Formula; Space group; System; Theory; Remark; Result
F₁₂Na₂OsRu; C2; -; HSE06 hybrid DFT; -; calculated band gap 2.65 eV
MgOZn₃; Pm-3m; -; DFT (PBEsol); -; lowest optical phonon at the zone centre (negative if imaginary) -182.0 cm⁻¹
fergusonite LaNbO4; C2/c; +2.25% shear strain between [100] and [010]; HSE06 hybrid DFT; -; mean electron effective mass 1.14 m_e
Sr4ZnSi3; Pmm2; -; MACE-MPA-0 (machine-learned potential); -; volume 28.6 Å³/atom
NaNbO2; P-6m2; -; DFT-LDA; doubtful: it includes the strain energy of another functional's geometry; formation energy -2.53 eV/atom
Zr2Pd2InAs; I-42d; -; r2SCAN meta-GGA; -; "density 7.941 g/cm³; mean distance to the nearest neighbour 2.685 Å; lattice constant a 6.233 Å; lattice constant c 12.60 Å; mean distance from the As site to its 4 nearest neighbours 2.660 Å"
AuS2Cl; C2221; on the lattice of AuS2Br; SCAN+rVV10; -; calculated band gap 1.31 eV
F₈Na₂U; I4/mmm; +3.6% biaxial strain in the (001) plane; r2SCAN+D3(BJ)+SOC; -; "energy relative to the unstrained cell 4.642 meV/atom; mean in-plane stress, positive in tension 1.350 GPa"
C₂H₅Cl; P2₁/c; at 3 GPa; HSE06+D3(BJ); -; calculated smallest direct gap 7.223 eV
Au₅La; P6/mmm; -; SCAN+rVV10; -; density of states within about 0.2 eV of the Fermi level 0.431 states/eV per atom
B₂CoO₄; C2/c; spins up-up-down-down; r2SCAN meta-GGA; -; "largest spin moment on one atom 2.647 μB; energy relative to the parallel start 204.3 meV per Co atom"
Co3IrNi2; P2/m; -; DFT (PBEsol); -; bulk modulus 252 GPa
As₅BGa₂In₂; Cm; +2% uniaxial strain along [100]; r2SCAN meta-GGA; -; "energy relative to the unstrained cell 3.636 meV/atom; uniaxial stress, positive in tension 2.577 GPa"
CoGaRuZr; P4/nmm; -; r2SCAN meta-GGA; doubtful: it includes the strain energy of another functional's geometry; energy relative to the F-43m order -18.32 meV/atom
ZrNbGe; I4/mmm; -; r2SCAN meta-GGA; -; formation energy -0.78 eV/atom
AlGa3Sn4S4; Pm; -; r2SCAN+rVV10; -; volume 24.3 Å³/atom
Ga₂N₇Sc₃Y₂; R3m; -1.2% biaxial strain in the (0001) plane; HSE06 hybrid DFT; -; calculated band gap 1.38 eV
C₃₄H₄₄; P-1; at 1.5 GPa; vdW-DF2; -; calculated smallest direct gap 1.460 eV
Mg₂PbSe₄Sn; Pmm2; -; HSEsol; -; calculated smallest direct gap 1.405 eV
Ga₅IrZr; P4/mmm; -1% biaxial strain in the (001) plane; MACE-MPA-0 (machine-learned potential); -; volume 17.1 Å³/atom
CaGa₂S₄; I4/m; -; PET-MAD-S 1.6 (machine-learned potential); -; "shear modulus (Hill average) 19.91 GPa; Young's modulus (Hill average) 48.66 GPa; elastic constant C11 54.47 GPa; elastic constant C12 11.73 GPa; elastic constant C13 9.25 GPa; elastic constant C33 101.4 GPa"
Co₃MnRu₂; C2/m; -; PBEsol+DMFT; -; calculated band gap 0.00 eV
MoO₅Ta; Pmma; -; DFT (PBEsol); -; lowest optical phonon at the zone centre (negative if imaginary) -149.0 cm⁻¹
C9H3I2NO2S; C2/c; -; HSE12; -; calculated band gap 3.89 eV
Cl₃CsMn; Pm-3m; +1.5% biaxial strain in the (001) plane; DFT-LDA; -; calculated band gap 2.24 eV
LuN₂Y; P-3m1; at 16 GPa; MACE-MPA-0 (machine-learned potential); -; volume 13.0 Å³/atom
Cd2Hg3Se2TeS2; Pm; at 1.5 GPa; Stillinger-Weber (force field); -; volume 27.1 Å³/atom
Li2Al2SeS3; P1; P1 order with 58% unlike pairs; PET-OMAD-S (machine-learned potential); -; formation energy -1.15 eV/atom
MnPb₄Se₂Te₃; I4mm; -; HSE06 hybrid DFT; not the ground state; largest spin moment on one atom 4.664 μB
N₃Rb; R-3m; -; DFT (PBEsol); -; volume 23.1 Å³/atom
NaIn4I5; R-3m; -; LAK; -; calculated band gap 1.72 eV
Ag₃Cl₅; C2/m; +3% uniaxial strain along [010]; DFT (PBEsol); -; volume 24.1 Å³/atom